DFT results

[HSE] Ag4(PO4)I (P21/m, no. 11): computed band gap = 1.82 eV
[r2SCAN+rVV10] CaAc2Te7 (Cmcm, no. 63): computed band gap = 0.00 eV
[HSE] SrAs (P-62m, no. 189): computed band gap = 0.66 eV
[r2SCAN+rVV10] NaW3O9 (Cmmm, no. 65): computed band gap = 0.00 eV
[G0W0 with spin-orbit coupling] SnIF (P3m1, no. 156): computed band gap = 2.84 eV
[r²SCAN] rock-salt CuCl: computed band gap = 0.92 eV; vs expt.: CuCl (γ): band gap 3.4 eV (direct)
[HSE] scheelite SrWO4: computed band gap = 6.07 eV
[HSE06+D3] LiZn4AsSe3 (P63mc, no. 186): computed band gap = 2.04 eV